According to HSE, intermetallic AgAuCu2Sn8 (space group I4/mmm, #139) has an enthalpy of formation of 0.0 eV atom⁻¹. According to GGA-PBEsol, intermetallic PtPdTl (space group C2/m, #12) has an enthalpy of formation of -0.1 eV atom⁻¹. At the r²SCAN level, Mg2CaPAs (space group P3m1, #156) shows an enthalpy of formation of -1.1 eV atom⁻¹. According to SevenNet-l3i5+D3(BJ) (machine-learned potential), Zn2ZrTiO6 (space group R3) has an enthalpy of formation of -2.5 eV atom⁻¹. According to r²SCAN+rVV10, Cd4MgSe2Te3 (space group Imm2) has an enthalpy of formation of -0.7 eV atom⁻¹. At the WC level, Cr2TiSiC4 (space group P3m1, #156) shows an enthalpy of formation of 0.1 eV atom⁻¹. At the HSE level, HfPdAgAl (space group F-43m) shows an enthalpy of formation of -0.5 eV atom⁻¹. According to r²SCAN, Zr2TeSe6 (space group C2/m) (remark: doubtful: it includes the strain energy of another functional's geometry) has an enthalpy of formation of -1.0 eV atom⁻¹. According to SevenNet-0 (machine-learned potential), zirconium vanadium carbide (ZrV2C2) (space group R-3m, #166) has an enthalpy of formation of -0.6 eV atom⁻¹. At the HSE level, indium gallium arsenide (In4GaAs5) (space group I-4, #82) shows an enthalpy of formation of -0.4 eV atom⁻¹. At the rev-vdW-DF2 level, Ti3HfC2N2 (space group P4/mmm, #123) (remark: doubtful: it includes the strain energy of another functional's geometry) shows an enthalpy of formation of -1.5 eV atom⁻¹. At the optB88-vdW level, intermetallic WRu2Ag (space group Cmcm, #63) (remark: doubtful: it includes the strain energy of another functional's geometry) shows an enthalpy of formation of 0.3 eV atom⁻¹. At the HSE level, Li6OTe2 (space group P-3m1, #164) (remark: doubtful: it includes the strain energy of another functional's geometry) shows an enthalpy of formation of -1.3 eV atom⁻¹. According to r²SCAN+D3(BJ), La2OS2 (space group P4/nmm, #129) has an enthalpy of formation of -3.0 eV atom⁻¹. According to r²SCAN, intermetallic WGa2 (space group R-3m, #166) has an enthalpy of formation of 0.6 eV atom⁻¹. According to optB86b-vdW, Rb4PI (space group R-3m, #166) (remark: doubtful: it includes the strain energy of another functional's geometry) has an enthalpy of formation of -0.7 eV atom⁻¹. At the r²SCAN level, Ga3In2SbAs4 (space group R3m, #160) shows an enthalpy of formation of -0.3 eV atom⁻¹. According to GGA-PBEsol, Mg3NF3 (space group Pm-3m, #221) has an enthalpy of formation of -2.6 eV atom⁻¹. At the r²SCAN+rVV10+SOC level, V3Re5 (space group P4/mmm) shows an enthalpy of formation of -0.3 eV atom⁻¹. According to optB88-vdW, Hf3STe2Se3 (space group P1, #1) (remark: doubtful: it includes the strain energy of another functional's geometry) has an enthalpy of formation of -1.3 eV atom⁻¹. According to GGA-PBEsol, RbCd4P2As (space group P4/mmm) has an enthalpy of formation of -0.2 eV atom⁻¹. According to HSE, LaAu2Ge2 (space group I4/mmm) has an enthalpy of formation of -0.7 eV atom⁻¹. At the GGA-PBEsol level, rubidium potassium palladium carbide (RbKPdC2) (space group P3m1, #156) shows an enthalpy of formation of 0.1 eV atom⁻¹. According to MACE-MPA-0 (machine-learned potential), Cu3CrTe2Se2 (space group Cmm2, #35) has an enthalpy of formation of -0.2 eV atom⁻¹.